We ran r2SCAN with spin–orbit coupling on electrons in the conduction band of HgGa₄Sb₄Te (R3m, #160) (remark: The undoped crystal's own electrons and holes change the coefficient by 10 μV/K or more up to 10¹⁸ per cm³ at 600 K and up to 10¹⁹ at 900 K, and the second set's often at heavier doping and lower temperature too. Those values hang on the gap, and on giving electrons and holes the same relaxation time. r2SCAN usually makes a gap too narrow. HSE06 gives these bands a gap of 0.34 eV) and found that its thermoelectric power (TEP) at 900 K with doping of 1e+18 per cubic centimetre is -175 μV K⁻¹, its thermoelectric power (TEP) at 900 K with doping of 1e+19 per cubic centimetre is -229 μV K⁻¹ and its thermoelectric power (TEP) at 900 K with doping of 1e+20 per cubic centimetre is -172 μV K⁻¹.

We ran HSE06 with spin–orbit coupling on hole-type charge carriers in CsKNa₂Li₁₂Si₄O₁₆ (I4/m, #87) and found that its thermoelectric power (TEP) at 900 K with doping of 1e+18 per cubic centimetre is 816 μV K⁻¹, its thermoelectric power (TEP) at 900 K with doping of 1e+19 per cubic centimetre is 618 μV K⁻¹, its thermoelectric power (TEP) at 900 K with doping of 1e+20 per cubic centimetre is 420 μV K⁻¹ and its thermoelectric power (TEP) at 900 K with doping of 1e+21 per cubic centimetre is 223 μV K⁻¹.

When titanium orthosilicate (TiSiO₄) (F4̄3m, #216) is calculated with r²SCAN, the Raman shift of the strongest line is 1094 cm-1, the area % of the strongest Raman peak is 33, the scattering efficiency per unit path length and solid angle of the strongest Raman peak is 47 ×10⁻⁹ per cm per sr, the spectrally integrated Raman efficiency (all bands) is 140 ×10⁻⁹ per cm per sr and the average high-frequency dielectric constant ε∞ is 2.46.

When hexagonal lithium antimonide (P6₃/mmc, #194) is calculated with r²SCAN, the lattice vibrational free energy at 50 K is 43 meV/atom, the lattice vibrational free energy at 100 K is 41 meV/atom, the lattice vibrational free energy at 200 K is 26 meV/atom, the lattice vibrational free energy at 298 K is 2 meV/atom, the lattice vibrational free energy at 600 K is -112 meV/atom and the lattice vibrational free energy at 1000 K is -322 meV/atom.

We ran r²SCAN on rhombohedral zinc germanate and found that its heat capacity per unit mass at constant volume and 298 K is 0.491 J/g·K.

We ran r2SCAN with spin–orbit coupling on electrons in the conduction band of thortveitite-type calcium pyroarsenate (C2/m, #12) and found that its thermoelectric power (TEP) at 300 K with doping of 1e+18 per cubic centimetre is -411 μV K⁻¹, its thermoelectric power (TEP) at 300 K with doping of 1e+19 per cubic centimetre is -220 μV K⁻¹ and its thermoelectric power (TEP) at 300 K with doping of 1e+20 per cubic centimetre is -73 μV K⁻¹.

When In₂AlP₃ (I4̄m2, #119) is calculated with r²SCAN, the average self-force constant of In is 149 N/m, the average self-force constant of Al is 158 N/m and the average self-force constant of P is 175 N/m.

We ran r2SCAN with spin–orbit coupling on electrons in the conduction band of WMoS₄ (P3̄m1, #164) (remark: The undoped crystal's own electrons and holes change the coefficient by 10 μV/K or more up to 10¹⁸ per cm³ at 900 K, and the second set's often at heavier doping and lower temperature too. Those values hang on the gap, and on giving electrons and holes the same relaxation time. r2SCAN usually makes a gap too narrow. HSE06 gives these bands a gap of 1.33 eV) and found that its thermoelectric power (TEP) at 600 K with doping of 1e+18 per cubic centimetre is -689 μV K⁻¹, its thermoelectric power (TEP) at 600 K with doping of 1e+19 per cubic centimetre is -491 μV K⁻¹, its thermoelectric power (TEP) at 600 K with doping of 1e+20 per cubic centimetre is -296 μV K⁻¹ and its thermoelectric power (TEP) at 600 K with doping of 1e+21 per cubic centimetre is -117 μV K⁻¹.

When Sr₇CaPt₂O₁₂ (R32, #155) is calculated with r²SCAN, the largest electro-optic tensor element rij is 0.42 pm/V, the largest EO figure of merit n³r is 3.51 pm/V and the largest n³r divided by the dielectric constant along the field is 0.26 pm/V.

When phenakite-type lithium selenate (calculated at 600 K) is calculated with r²SCAN, the median mean free path (MFP) of heat-conducting phonons is 18 nm, the median vg (heat carriers) is 2.5 km/s and the median heat-carrier lifetime is 6.7 ps.

We ran r²SCAN on La₃NiInS₇ (P6₃, #173) and found that its √⟨u²⟩ per Cartesian component for La at 298 K is 0.098 Å, its √⟨u²⟩ per Cartesian component for Ni at 298 K is 0.101 Å, its √⟨u²⟩ per Cartesian component for In at 298 K is 0.104 Å and its √⟨u²⟩ per Cartesian component for S at 298 K is 0.101 Å.

We ran r2SCAN with spin–orbit coupling on hole-type charge carriers in Bi₅CuS₈ (C2, #5) (remark: The undoped crystal's own electrons and holes change the coefficient by 10 μV/K or more up to 10²⁰ per cm³ at 300 K, up to 10²⁰ at 600 K and up to 10²¹ at 900 K, and the second set's often at heavier doping and lower temperature too. Those values, of which some even have their sign reversed, hang on the overlap, and on giving electrons and holes the same relaxation time. r2SCAN can close a real gap. HSE06 gives these bands a gap of 0.32 eV) and found that its maximum power factor divided by relaxation time at 300 K is 6.9 ×10¹⁰ W/(m K² s), its maximum power factor divided by relaxation time at 600 K is 14 ×10¹⁰ W/(m K² s) and its maximum power factor divided by relaxation time at 900 K is 15 ×10¹⁰ W/(m K² s).

We ran r2SCAN+rVV10 on Ge4SeS3 (P-1) and found that its √⟨u²⟩ per Cartesian component for Ge at 298 K is 0.118 Å, its √⟨u²⟩ per Cartesian component for Se at 298 K is 0.110 Å and its √⟨u²⟩ per Cartesian component for S at 298 K is 0.114 Å.

We ran r²SCAN on cobalt phosphosulfide (CoPS) (Pca2₁, #29) and found that its Froehlich coupling parameter of the electron polaron is 0.266, its conduction-band polaron binding energy is 14 meV, its polaron effective mass m*p (electron) is 2.4 m_e and its average LO phonon energy is 52 meV.

When triiron silicide (Fe₃Si) (Fm3̄m, #225) (calculated at 600 K) is calculated with r²SCAN, the 50% thermal conductivity accumulation frequency is 155 cm-1 and the 90% thermal conductivity accumulation frequency is 272 cm-1.

When AgIrS₂ (P2₁/m, #11) is calculated with r²SCAN, the V/N is 19.6 Å³ per atom.

We ran r²SCAN on hafnium tungstate (HfW₂O₈) (P2₁3, #198) (remark: signs depend on the cell's orientation) and found that its d14 is 5.6 pC/N.

When electrons in the conduction band of L12 HoAl₃ is calculated with r2SCAN with spin–orbit coupling (remark: The undoped crystal's own electrons and holes change the coefficient by 10 μV/K or more up to 10²¹ per cm³ at 300 K, up to 10²¹ at 600 K and up to 10²¹ at 900 K, and the second set's often at heavier doping and lower temperature too. Those values hang on the overlap, and on giving electrons and holes the same relaxation time. r2SCAN can close a real gap. In the DFT code and without spin-orbit coupling, HSE06 gives these bands no gap), the maximum power factor divided by relaxation time at 600 K is 0.0044 ×10¹⁰ W/(m K² s) and the maximum power factor divided by relaxation time at 900 K is 0.11 ×10¹⁰ W/(m K² s).

When Cr (Pm-3n) is calculated with r²SCAN, the energy below which phonons contribute half of the electrical resistivity at 77 K is 26 meV.

When electrons in LaBiO4 (C2/c) is calculated with r2SCAN with spin–orbit coupling, the thermoelectric power (TEP) at 300 K with doping of 1e+18 per cubic centimetre is -390 μV K⁻¹, the thermoelectric power (TEP) at 300 K with doping of 1e+19 per cubic centimetre is -201 μV K⁻¹ and the thermoelectric power (TEP) at 300 K with doping of 1e+20 per cubic centimetre is -65 μV K⁻¹.

When La3Pd2CuIn3 (P-62m) is calculated with r²SCAN, the plasma frequency is 3.3 eV, the rms Fermi velocity √⟨v_F²⟩ is 0.42 ×10⁶ m/s, the DOS at EF summed over both spin channels is 0.57 per eV per atom, the EPC constant λ is 0.44, the λtr is 0.46 and the median phonon energy weighted by α_tr²F(ω)/ω is 11 meV.

When K6Pb2O5 (P-1) is calculated with r²SCAN, the √⟨u²⟩ per Cartesian component for K at 0 K is 0.063 Å, the √⟨u²⟩ per Cartesian component for Pb at 0 K is 0.037 Å and the √⟨u²⟩ per Cartesian component for O at 0 K is 0.067 Å.

When BaVO₂(PO₄) (P2₁/c, #14) (calculated at 300 K) is calculated with r²SCAN, the intragrain lattice thermal conductivity along a for a grain size of 100 nm is 1.0 W m⁻¹ K⁻¹, the b-axis lattice thermal conductivity of a single 100 nm grain is 1.5 W m⁻¹ K⁻¹ and the lattice thermal conductivity along the c axis within a single 100 nm grain is 1.6 W m⁻¹ K⁻¹.

When CoPdPt₂O₆ (Cmmm, #65) (calculated at 300 K) is calculated with r2SCAN+U, the 50% thermal conductivity accumulation frequency is 73 cm-1 and the 90% thermal conductivity accumulation frequency is 191 cm-1.

When strontium manganese pyrophosphate (SrMnP₂O₇) (P2₁/c, #14) (calculated at 300 K) is calculated with r2SCAN+U, the wavenumber below which modes carry 50% of the heat in a polycrystal with 100 nm grains is 59 cm-1 and the wavenumber below which modes carry 90% of the heat in a polycrystal with 100 nm grains is 152 cm-1.

We ran r2SCAN with spin–orbit coupling on hole-type charge carriers in selenium disulfide (SeS₂) (P1, #1) and found that its maximum power factor divided by relaxation time at 300 K is 11 ×10¹⁰ W/(m K² s), its maximum power factor divided by relaxation time at 600 K is 25 ×10¹⁰ W/(m K² s) and its maximum power factor divided by relaxation time at 900 K is 39 ×10¹⁰ W/(m K² s).

When barite-type rubidium perchlorate is calculated with r²SCAN (remark: without LO-TO splitting), the highest-frequency Γ mode without LO–TO splitting is 1186 cm-1.

We ran r²SCAN on ZnInAlS₄ (I4̄, #82) and found that its √⟨u²⟩ per Cartesian component for Zn at 0 K is 0.049 Å, its √⟨u²⟩ per Cartesian component for In at 0 K is 0.041 Å, its √⟨u²⟩ per Cartesian component for Al at 0 K is 0.052 Å and its √⟨u²⟩ per Cartesian component for S at 0 K is 0.053 Å.

We ran HSE06 with spin–orbit coupling on electrons in the conduction band of CaAs₂O₆ (P3̄1m, #162) and found that its thermoelectric power (TEP) at 900 K with doping of 1e+18 per cubic centimetre is -542 μV K⁻¹, its thermoelectric power (TEP) at 900 K with doping of 1e+19 per cubic centimetre is -345 μV K⁻¹ and its thermoelectric power (TEP) at 900 K with doping of 1e+20 per cubic centimetre is -162 μV K⁻¹.

When double perovskite Ba₂CoWO₆ is calculated with PBEsol+U, the ε_inf is 5.30, the ionic dielectric constant is 18.5, the refractive index is 2.30, the birefringence magnitude is 0.000, the reflectivity below the band gap is 0.155 and the electronic part of the polarisability (αel) is 18.5 Å³ per formula unit.

We ran r2SCAN+rVV10 on Sc₄Te₅S (C2/m, #12) and found that its dν/dP of the highest-wavenumber mode is 3.0 cm-1/GPa, its mode gamma of the highest-energy phonon is 0.45, its minimum mode Grüneisen parameter for frequencies at or above 50 cm-1 is 0.45 and its bulk modulus is 43 GPa.

When Ba₂ZnTeO₆ (Fm3̄m, #225) is calculated with r²SCAN, the highest LO frequency of the IR-active modes is 681 cm-1.